Simulation summary

With OFR2, we obtain for Cd5HgS2Te4 in P3m1 (remark: doubtful: it includes the strain energy of another functional's geometry) a formation energy from the elements of -0.5 eV atom⁻¹.

With MACE-MPA-0 (machine-learned potential), we obtain for orthorhombic AuAg4 in Immm a formation energy from the elements of 0.0 eV atom⁻¹.

Calculations on tetragonal Ba2ScTaO6 in P4/mmm with DFT (PBEsol) yield a formation energy from the elements of -3.3 eV atom⁻¹.

Calculations on tetragonal MgPtIn in I4mm with rMS-RPBEl yield a formation energy from the elements of -0.5 eV atom⁻¹.